Computed values

GGA-PBEsol predicts that a (110) superlattice of rutile TiO2 and GeO2 (3 and 1 cation planes in turn, stress-free, space group Pmmm, the ideal rutile cell's axes a ≤ b, single domain at 0 K and fixed strain) (remark: the same calculation in r2SCAN+rVV10 missed its lab check; undoped rutile TiO2 comes out much too soft) has an avg. static dielectric constant κ of 316, a zero-frequency relative permittivity along the layer normal of 56.6, a static relative permittivity along the a axis of 92.4, a b-axis static dielectric constant of 92.4 and a static relative permittivity along the c axis of 760.
r2SCAN + Boltzmann transport with a constant mean free path gives A15 Mo3Si (Pm-3n) (r2SCAN structure) (remark: this method missed its lab check; the mean Hall coefficient's sign depends on the scattering that is assumed; the bands' parts of the mean Hall coefficient nearly cancel, so unequal scattering could change even its sign) an ordinary RH at 295 K (low-field limit, negative if electron-like) of -0.616 ×10⁻¹⁰ m³/C.